Calculated properties

| Compound | Space group | Method | Result |
|---|---|---|---|
| Cs2ZrSeCl4 | P4/mmm | r2SCAN meta-GGA | magnetic moment per atom 0.00 μ_B/atom |
| Cu2TiTe3 | C2/m | r²SCAN+rVV10 | heat of formation -0.48 eV/atom |
| CuPN2 | I-42d | r²SCAN+rVV10 | heat of formation -0.33 eV/atom |
| KNaS | Pnma | r2SCAN meta-GGA | heat of formation -1.30 eV/atom |